Calculated properties

* tetragonal ErSrMg4 [I-4m2]: PET-OMat-S (machine-learned potential) ΔE_mix vs. Fd-3m Mg2Sr and Fd-3m Mg2Er 39.47 meV per atom